Computed values

rhombohedral Cu5Ga3Sc2 in R-3m, spin-orbit: if heavy; anisotropic Eliashberg theory in r2SCAN; superconducting temperature by anisotropic Eliashberg theory in r2SCAN, with any correction for spin-orbit coupling: 0.4 K
monoclinic Sc6Se5Si in C2/m; r2SCAN with the coupling to phonons; Sommerfeld coefficient γ in r2SCAN, with any correction for spin-orbit coupling: 18.89 mJ/(mol K²)
orthorhombic O5RaTi2(001) in Pnma; r2SCAN meta-GGA; ionization potential: 5.9 eV
cubic Al3Ga in Pm-3m; anisotropic Eliashberg theory in r2SCAN; superconducting temperature by anisotropic Eliashberg theory in r2SCAN, with any correction for spin-orbit coupling: 2.0 K
tetragonal BaMo2O6Sr in P4/mmm; r2SCAN meta-GGA; net magnetic moment: 0.0 μB per atom
monoclinic InSr2Zn3 in Cm; r2SCAN meta-GGA; density: 5.33 g/cm³; energy above competing phases: 16 meV/atom; cohesive energy: 2.07 eV/atom; states at Fermi level: 0.45 per eV per atom
hexagonal Sc3Tc in P63/mmc; r2SCAN+rVV10, for the best-conducting or the mean polarisation (remark: above a zero of ε1 at 0.42 eV that is too damped to count); energy of the lowest plasmon for the best-conducting or the mean polarisation: 9.64 eV
tetragonal HgMg2S4Zn in I-42m, temperature: 300; HSE06 hybrid DFT; lattice thermal conductivity along c at 300 K by the Boltzmann equation in HSE06: 3.77 W/(m K)
tetragonal In2SSe2 in I41md; r2SCAN meta-GGA; net magnetic moment: 0.0 μB per atom
AlB2-type B2Sc in P6/mmm; r2SCAN meta-GGA; calculated band gap: 0.0 eV [expt.: band gap 0 eV (a metal, no gap)]
orthorhombic CaPPt in Pmc21; HSE06, intrinsic part, bands filled at 300 K; spin Hall conductivity in HSE06: -2 ħ/e S/cm; spin Hall conductivity in HSE06 with the spin along its own flow: 10 ħ/e S/cm
cubic La4O19Os6 in I23; r2SCAN meta-GGA (remark: only rough, in a semimetal); ratio of the second-greatest to the greatest of the three principal plasma energies: 0.80
monoclinic AgInMgSe3 in Cm; perturbation theory (r2SCAN); electronic permittivity, as AMSET was given it: 6.4
trigonal Nb2CH(0001) in P3m1; r2SCAN meta-GGA; surface energy: 1.9 J/m²
tetragonal Au4O4Sn in P42/n; r2SCAN meta-GGA; density: 10.47 g/cm³; energy above competing phases: 295 meV/atom; cohesive energy: 3.53 eV/atom
orthorhombic ZnSnN2 in Pna21, (110) surface; r2SCAN+rVV10; surface energy: 1.8 J/m²